Computed values

Within PBEsol, MgAsP in C222 (2 + 2 superlattice) (remark: doubtful) is found to have an average high-frequency dielectric constant of 10.45 and a direction-averaged n(0) of 3.233.
LuGe in Cmcm was studied in r2SCAN, where its volumetric mass density equals 9.809 g/cc, its mean nearest-neighbour distance equals 2.768 Å, its lattice parameter a equals 4.141 Å, its b-axis length equals 10.45 Å, its c-axis lattice parameter equals 3.876 Å and its mean Lu–neighbor distance (7 nearest neighbors) equals 2.954 Å.
NbRu2Ti in P4/mmm was studied in PBEsol+DMFT, where its largest long-lived d-shell local moment in the paramagnetic state equals 0.112 μ_B, its largest equal-time local magnetic moment of any d shell equals 1.718 μ_B and its quasiparticle mass renormalisation equals 1.177.
Within SOGGA11, Co2Pt4WMo in C2/m, monoclinic (superlattice, 2/2 stacking) (remark: doubtful: it includes the strain energy of another functional's geometry) is found to have a formation energy per atom of -0.24 eV per atom.
Within PBEsol, MnPd2Si in Cmcm is found to have a mean atomic volume of 14.1 A^3/atom.
Within mBEEF, a two-dimensional crystal of LuOBr (bilayer, 0° twist, Br atop Lu) is found to have a calculated VBM–CBM gap of 4.60 eV.
ReB in I4_1/amd, tetragonal was studied in PBEsol, where its mean atomic volume equals 10.0 A^3/atom.
Within PBEsol, CoFeRu4Sc6 in P4/mmm, tetragonal (superlattice, 1/1 stacking) is found to have a spin polarization around the Fermi energy of -21.76 % and a highest spin magnetic moment among all atomic sites of 1.734 μ_B.